DFT results

With PET-OMat-S (machine-learned potential), we obtain for Co2CuNiP2 in P-4m2 a mixing energy relative to CoNiP and CoCuP in the P4/nmm structure of 3.070 meV atom⁻¹. Calculations on Co4Cu3NiP4 in I-42m with vdW-DF2 (remark: doubtful: it includes the strain energy of another functional's geometry) yield a mixing energy relative to CoNiP and CoCuP in the P4/nmm structure of 6.121 meV atom⁻¹.